First-principles data

- monoclinic Ga1 N5 O14 [C2]: the Bethe-Salpeter equation (on r2SCAN's bands) splitting between the lowest singlet and triplet excitons 451.0 meV, binding energy of the lowest singlet exciton by the Bethe-Salpeter equation 1.996 eV